Computed values

Ba₆Cu₁₁F₃₄ [P-1] was studied in HSE06, where its theoretical minimum vertical gap between the valence and conduction bands equals 4.63 eV.

InPd₄Sc [C2/m] was studied in r2SCAN, where its average volume per atom equals 16 Å^3/atom.

Within r2SCAN, O₄Rb₂SmTm [P2/m] is found to have an effective mass of electrons at an angle of 5° to [10−1] of 0.49 m_e, an effective mass of electrons at an angle of 2° to [101] of 0.69 m_e and a me* along b of 0.70 m_e.

Ag₃KP₂Rb₂ [R-3m] was studied in r2SCAN+rVV10, where its electron effective mass in the ab plane equals 0.27 m_e and its me*[001] equals 1.9 m_e.

AuFeLa₂N [P4/mmm] was studied in r2SCAN, where its ρ × λ (worst axis) equals 22.5 ×10⁻¹⁶ Ω m².

C13H13BrN2O5 [P21] was studied in r2SCAN+rVV10, where its N 2p orbital occupancy per atom equals 2.9, its band center ε_2p − E_VBM of occupied N states equals -6.86 eV, its Br 4p orbital occupancy per atom equals 5.0 and its band center ε_4p − E_VBM of occupied Br states equals -2.92 eV.

Within r2SCAN+rVV10, CuC₄N₁₀H₁₀Cl₂ [P-1] is found to have an elastic constant C24 of -4.1 GPa, an elastic constant C25 of 5.7 GPa, an elastic constant C26 of -7.2 GPa, an elastic constant C34 of -9.8 GPa, an elastic constant C35 of -5.7 GPa and an elastic constant C36 of 3.0 GPa.

Within r2SCAN, Br₃Cl₃ORb₈ [R-3m] is found to have a r2SCAN band gap before spin-orbit correction of 2.10 eV.

Ba2PdZn4Si3 [P-4m2] was studied in r2SCAN, where its theoretical VBM–CBM gap equals 0.0 eV.

MnNaO₈S₂ [P-1] was studied in r2SCAN+U, where its on-site magnetic moment m_Mn equals 3.38 μ_B.

Within r2SCAN, ScHf4Zr3 [Pmm2] is found to have an elastic constant C11 of 222 GPa, an elastic constant C12 of 47.6 GPa, an elastic constant C13 of 39.4 GPa, an elastic constant C22 of 162 GPa, an elastic constant C23 of 81.1 GPa and an elastic constant C33 of 164 GPa.

La4Pd12P [I4mm] was studied in r2SCAN, where its minimum palladium–phosphorus bond distance d_min equals 2.38 Å, its smallest palladium–palladium separation d_min equals 2.81 Å and its minimum lanthanum–palladium bond distance d_min equals 3.01 Å.